{"compound": "low-density amorphous InGaZnO4 (5.53 g/cm³)", "system": "O atom (bonded to 2 In and 1 Ga; 3.37 Å from the defect) at interstitial H (charge +1; as a hydroxyl; nearest metals In at 2.5 Å, Zn at 2.6 Å, In at 2.6 Å, Zn at 2.7 Å and Ga at 2.9 Å)", "method": "LAK on r2SCAN geometries", "remark": "such values missed their lab check; a learned potential made the glass; includes a lasting rearrangement of the glass; the sign means little, as η is near 1", "nuclear quadrupole coupling constant C_Q of ¹⁷O [MHz]": -4.65}